Calculated properties

[r²SCAN] Sr2Mg4AlSn3 [P-4m2]: real part of the dielectric function at 633 nm = 11, optical dielectric constant (imaginary part, 633 nm) = 15
[r²SCAN] Ba8MgIn2 [Immm]: local magnetic moment on Mg = 0.12 μ_B, local magnetic moment on In = -0.13 μ_B
[r2SCAN+U] ZnV3O8 [P21/m]: m_e* (DOS) = 3.8 m0, effective density of states in the conduction band at room temperature = 1.9e+20 cm⁻³, E(next same-spin CB) − E(lowest CB) = 0.00 eV, separation between the spin-up and spin-down conduction band minima = 0.19 eV, hole effective mass = 8.1 m0, hole density-of-states effective mass = 8.8 m0
[r²SCAN] SrU2S5 [P21/c]: electron occupation of the 6d subshell per uranium atom = 2.3, electron occupation of the 5f subshell per uranium atom = 2.9, occupied U 5f band center relative to the valence band maximum = -0.98 eV, electron occupation of the 3p subshell per sulfur atom = 4.6, occupied S 3p band center relative to the valence band maximum = -3.00 eV